Calculated properties

1. Br-transfer step from adsorbed WOBr to the W(110) surface, WOBr* → WO* + Br*: harmonic transition-state theory on rev-vdW-DF2 (remark: this method missed its lab check on barriers) 200 °C forward rate constant, log10(k/s⁻¹) 6.8, 300 °C forward rate constant, log10(k/s⁻¹) 7.8, 400 °C forward rate constant, log10(k/s⁻¹) 8.5, log₁₀(k_−1/s⁻¹), reverse step, per site with θ = 1 for each reacting adsorbate, T = 300 °C 12.0
2. 5-layer stack of WS2 in AbA BcB CaC BcB CaC stacking, site letters run upward through the stack, cations lowercase and anions uppercase: LDA (remark: not checked against measurements; the LDA lacks long-range dispersion) layer-layer binding energy per vdW interface 12.10 meV/Å²